Computed values

According to DFT-PBE, PdAgCuIn (11-20) in P3m1 (7.6 Å thick layer) has a mean nearest-neighbour distance of 2.626 angstrom, a geometric slab thickness excluding atomic radii of 6.935 angstrom and a shortest nearest-neighbor distance of 2.456 angstrom.
At the DFT-PBE level, rock-salt YBi (001) (6.3 Å thick layer) shows a mean nearest-neighbour distance of 3.154 angstrom, a geometric slab thickness excluding atomic radii of 3.603 angstrom and a shortest nearest-neighbor distance of 3.154 angstrom.
At the DFT-PBE level, Ni<sub>2</sub>Cu (11-20) in P-3m1 (5.0 Å thick layer) shows a mean nearest-neighbour distance of 2.426 angstrom, a geometric slab thickness excluding atomic radii of 3.725 angstrom and a shortest nearest-neighbor distance of 2.405 angstrom.
At the PBE+D3(BJ) level, an ultrathin sheet of Bi<sub>5</sub>SbTe<sub>9</sub> in Cm (2L) shows a mean nearest-neighbour distance of 3.068 angstrom, a vertical height h between the lowest and highest atoms of 17.67 angstrom and a mean interlayer distance of 10.15 angstrom.
According to DFT (LDA), a thin film exposing the (100) face of WNb (~10 Å thick, outermost Nb replaced by Ni) has a mean nearest-neighbour distance of 2.595 angstrom, a vertical height h between the lowest and highest atoms of 7.420 angstrom and a nearest-neighbor distance between a substituted site and the rest of the film of 2.504 angstrom.
According to DFT-PBE, the (11-20) surface of Ge3C in R3m (3.7 Å film) has a mean nearest-neighbour distance of 2.034 angstrom, a geometric slab thickness excluding atomic radii of 3.061 angstrom and a shortest nearest-neighbor distance of 1.880 angstrom.
According to DFT-PBEsol, ordered Mg<sub>0.5</sub>Cd<sub>0.5</sub>F<sub>2</sub> (100) in Cmmm (10.4 Å thick layer) has a mean nearest-neighbour distance of 2.029 angstrom, a geometric slab thickness excluding atomic radii of 9.904 angstrom and a shortest nearest-neighbor distance of 1.922 angstrom.
At the DFT-PBEsol level, PdAg<sub>2</sub> (100) in C2/m (16.9 Å thick layer) shows a mean nearest-neighbour distance of 2.764 angstrom, a geometric slab thickness excluding atomic radii of 15.49 angstrom and a shortest nearest-neighbor distance of 2.713 angstrom.
At the DFT (r2SCAN) level, the (110) surface of Mo in Im-3m (19.9 Å film) shows a mean nearest-neighbour distance of 2.691 angstrom, a geometric slab thickness excluding atomic radii of 17.65 angstrom and a shortest nearest-neighbor distance of 2.644 angstrom.
At the DFT-PBE level, the (100) surface of LaIrSi3 in I4mm (4.3 Å film) shows a mean nearest-neighbour distance of 2.542 angstrom, a geometric slab thickness excluding atomic radii of 2.389 angstrom and a shortest nearest-neighbor distance of 2.395 angstrom.
At the DFT-PBEsol level, a (0001) film of ThCd3 (about 10 Å thick, with Hg for the outermost Cd) shows a mean nearest-neighbour distance of 3.020 angstrom, a vertical height h between the lowest and highest atoms of 7.403 angstrom and a nearest-neighbor distance between a substituted site and the rest of the film of 3.100 angstrom.
At the DFT-PBE level, TaW (010) in Cmmm (11.5 Å thick layer) shows a mean nearest-neighbour distance of 2.761 angstrom, a geometric slab thickness excluding atomic radii of 9.260 angstrom and a shortest nearest-neighbor distance of 2.708 angstrom.